Experiment gives Sb2Te3 (rhombohedral, R-3m) a formation enthalpy of -56.5 kJ/mol (298 K). At the r2SCAN+D4 level, Sb2Te3 in Pmmn, #59 shows a ΔE_f of 0.04 eV atom⁻¹. According to r2SCAN+U, LiFe2F6 in C2 has a ΔE_f of -2.69 eV atom⁻¹. At the r2SCAN+rVV10 level, CoSn3Se8 in P-3m1 shows a ΔE_f of -0.37 eV atom⁻¹. At the r²SCAN level, Pd3Li2O7 in C2/m, #12 shows a ΔE_f of -0.91 eV atom⁻¹. According to PBE, Mg4CsSb3 in P4/mmm, #123 has a ΔE_f of -0.51 eV atom⁻¹. At the r2SCAN+rVV10 level, LiRb2Sb in Fm-3m, #225 (without spin polarization) shows a ΔE_f of -0.24 eV atom⁻¹. According to r2SCAN+U, Ca2FeTaO6 in P21/c has a ΔE_f of -3.02 eV atom⁻¹. According to r2SCAN+rVV10, HoSeF in Pnma, #62 has a ΔE_f of -3.26 eV atom⁻¹. Experimentally, WLi2O4 (trigonal, R-3) has a formation enthalpy of -1604 kJ/mol. At the PBE level, WLi2O4 in I-42d, #122 (without spin polarization) shows a ΔE_f of -2.27 eV atom⁻¹. At the r2SCAN+U level, Fe9Ca3O16 in Cm, #8 shows a ΔE_f of -1.98 eV atom⁻¹. According to r2SCAN+D4, (C3H6O)(Br2) in C2/c, #15 has a ΔE_f of -0.28 eV atom⁻¹. According to r2SCAN+U, Ni2LiF5 in I4_1/amd, #141 has a ΔE_f of -2.43 eV atom⁻¹. According to r²SCAN, CoCaO3 in Fdd2, #43 has a ΔE_f of -1.83 eV atom⁻¹. At the r²SCAN level, MoScLa2O6 in P2_1/c, #14 shows a ΔE_f of -3.32 eV atom⁻¹. According to PBE, Be3W2Hf in P6/mmm, #191 has a ΔE_f of 0.17 eV atom⁻¹. At the r2SCAN+rVV10 level, ordered Cs0.25K0.25Li0.5Cl in I-4, #82 shows a ΔE_f of -2.17 eV atom⁻¹.